Computed values

crystal  system  functional  remark  transition level above valence band of Si0.75Ge0.25 (0/-1) [eV]  transition level below conduction band of Si0.75Ge0.25 (0/-1) [eV]  transition level above valence band of amorphous SiO2 (0/-1) [eV]  transition level below conduction band of amorphous SiO2 (0/-1) [eV]
interstitial O near the SiO2/Si0.75Ge0.25(001) interface, with the Si0.75Ge0.25 strained to Si  interface 1, 1.9 Å into a-SiO2, charge +1: bonded to 1 Ge + 2 Si, charge -2: bonded to 2 Si  hybrid DFT (HSE06)  one site in one model; one charge is only metastable; this method missed its lab check  2.18  -1.27  6.04  1.43